{"formula": "ordered Hg0.5Zn0.5Se0.125S0.125Te0.75", "sg": "No. 1", "xc": "PET-OMat-S (machine-learned potential)", "formation energy [eV atom⁻¹]": -0.3}
{"formula": "In5C3N", "sg": "No. 186", "case": "-1.5% equibiaxial strain in (10-10)", "xc": "r²SCAN", "energy difference ΔE with respect to the unstrained lattice [meV per atom]": 4.558, "mean in-plane stress (negative in compression) [GPa]": -2.915}
{"formula": "Sr2BO3Br", "sg": "No. 150", "xc": "MACE-MPA-0 (machine-learned potential)", "remark": "without LO-TO splitting", "ω_max(Γ) [cm^-1]": 1199}
{"formula": "TiNiSi-type MnCoSi", "xc": "MS1", "magnetic moment [μB per atom]": 1.3}
{"formula": "Pb2Y2ZnW2O12", "sg": "No. 148", "xc": "PBEsol", "hole effective mass (harmonic mean over directions) [m_0]": 0.953}
{"formula": "ordered In0.2Ga0.8P0.4Sb0.6", "sg": "No. 44", "xc": "r²SCAN", "density of states within about 0.2 eV of the Fermi energy [states/eV per atom]": 0.009}
{"formula": "Mn6S4SeTe", "sg": "Cm", "xc": "r²SCAN", "remark": "not the ground state", "average of the 4 shortest interatomic distances from the Mn site [Å]": 2.520}
{"formula": "K3LuH2F4", "sg": "C2/m", "case": "on the lattice of K3ScH2F4", "xc": "HSE06", "calculated E_gap [eV]": 5.7}